Computed values

## Ga2LaSi2 (P-3m1, #164)
WC results
theoretical E_gap: 0.0 eV

## ordered Ta1.5Nb0.5O3 (P-1, #2), +1.2% [100] uniaxial strain
PET-OMAD-S (machine-learned potential) results
volume: 13 Å³ per atom

## carbon bisulfide (Cmce, #64)
rVV10 results
volume: 25 Å³ per atom

## Pt2Te (P63/mmc, #194)
HSE06 results
volume: 19 Å³ per atom

## SrGeH6 (Fm-3m, #225)
PBEsol+D3(BJ)-ATM results
formation energy: 0.1 eV atom⁻¹

## Y2Ag2HfZrS8 (C2/m)
HSE06 results
calculated density: 4.628 g/cm³
⟨dNN⟩: 2.569 angstrom
unit-cell parameter a: 13.36 angstrom
b: 7.900 angstrom
lattice constant c: 7.580 angstrom
lattice angle β of the conventional cell: 124.4 °

## InTi2N MAX phase, +3% isotropic strain within the (0001) plane
MS-PBEl results
volume: 15 Å³ per atom

## Pd4La2Si4ON (P4/mmm, #123)
MACE-MPA-0 (machine-learned potential) results
lowest zone-centre optic mode frequency (negative when imaginary): 60.40 cm^-1